At the r²SCAN+U level, Bi5 Lu3 O12 [P2₁2₁2₁] shows a calculated electronic band gap of 2.90 eV.

At the DFT (r2SCAN) level, B3 Ca3 O14 Si2 Ta1 [P321] shows a net magnetization of 0.00 μB per atom.

At the r²SCAN+rVV10 level, neptunium(III) telluride [R3̄m] shows a highest magnetic moment on any atom of 3.80 Bohr magnetons, a magnetization of 0.00 T and a ferromagnetic stabilization energy relative to the lowest competing magnetic order of -11 meV per magnetic atom.

At the r²SCAN+U+rVV10 level, Ba16SrV7I48 [P-1] shows a ΔE_f of -1.69 eV/atom.